DFT results

We ran transition-state theory on rev-vdW-DF2//r2SCAN+rVV10 on the reaction SiMe2(nOct)(NMe2) → C12H28NSi* + H* (by C-H scission, on the surface's metal atoms; SiMe2(nOct)(NMe2) = (dimethylamino)dimethyl(octyl)silane) on bare TiN(100) surface (1.78 nm² cell, gas at 10 Pa) (remark: this method missed its lab check on sticking probabilities; assumes that the H is carried off; crowded by its periodic images; with estimated vibrations) and found that its lg(r_net / s⁻¹) per site, competing pathways excluded, T = 150 °C is -6.8, its lg(r_net / s⁻¹) per site, competing pathways excluded, T = 250 °C is -6.0, its lg(r_net / s⁻¹) per site, competing pathways excluded, T = 350 °C is -5.7 and its lg(r_net / s⁻¹) per site, competing pathways excluded, T = 450 °C is -5.5.
When the reaction O-[C3H9Si]* + LaCp3 → O-La(C5H5)2* + [C3H9Si]C5H5 (LaCp3 = tris(cyclopentadienyl)lanthanum) at a full inhibitor layer of (dimethylamino)trimethylsilane (bound by SiMe3(NMe2) + H* → SiC3H9* + C2H7N; 2.5 per nm²) on amorphous HfO2 with 6.7 OH/nm² (1.19 nm² cell) is calculated with rev-vdW-DF2//r2SCAN+rVV10 (remark: not checked against measurements; one patch of a glass that a learned potential made), the ETS − E(separated reactants) is 2.15 eV, the energy barrier with respect to the adsorbed state is 3.09 eV, the adsorbed-product state energy with respect to the isolated reactants is 0.57 eV and the reaction energy including product desorption, relative to the separated reactants is 0.48 eV.
We ran transition-state theory on rev-vdW-DF2//r2SCAN+rVV10 on the reaction Ru(tmm)(CO)3 → Ru(tmm)(CO)2* + CO* (Ru(tmm)(CO)3 = tricarbonyl(trimethylenemethane)ruthenium) at a full inhibitor layer of FC6H4NH2 (bound by FC6H4NH2 → C6H5NF* + ½ H2; 2.5 per nm²) on bare ruthenium(0001) (1.57 nm² cell, gas at 10 Pa) (remark: not checked against measurements; from a constrained structure, not a true saddle; the inhibitors move aside, over an unknown barrier; the top may be a constrained point on the way into the layer; with estimated vibrations) and found that its lg(r_net / s⁻¹) per site, competing pathways excluded, T = 150 °C is -17.5, its lg(r_net / s⁻¹) per site, competing pathways excluded, T = 250 °C is -14.4 and its lg(r_net / s⁻¹) per site, competing pathways excluded, T = 350 °C is -12.4.
We ran r2SCAN+rVV10 on the reaction [C4H9S]* + SiH3(NiPr2) → NiPr2* + [C4H9S]SiH3 (SiH3(NiPr2) = (diisopropylamino)silane) at a full inhibitor layer of butanethiol (bound by BuSH → C4H9S* + ½ H2; 6.1 per nm²), less one molecule per cell, on bare tungsten(110) (1.48 nm² cell) (remark: not checked against measurements; from a constrained structure, not a true saddle; the reference layer relaxed to a lower form) and found that its ETS − E(separated reactants) is 2.40 eV and its energy barrier with respect to the adsorbed state is 2.89 eV.
When the reaction O-H* + Mn(EtCp)2 → O-Mn(EtCp)* + EtCpH (Mn(EtCp)2 = bis(ethylcyclopentadienyl)manganese) on methyl-functionalized amorphous SiO2 (model of SiOCH) with 2.8 Si-CH3/nm² and 1.4 OH/nm² (1.45 nm² cell) is calculated with r2SCAN+rVV10 (remark: this method missed its lab check on barriers; includes a change of spin, on which the methods differ by about 1 eV; one patch of a glass that a learned potential made; the slab may have a lower form), the energy barrier with respect to the adsorbed state is 0.57 eV.